According to PBEsol+SOC, MgHfPtZn in F-43m, #216 (at 15 GPa) has a calculated band gap of 0.00 eV.
According to TM, ZrHfRu2 in P4/mmm has a calculated band gap of 0.00 eV.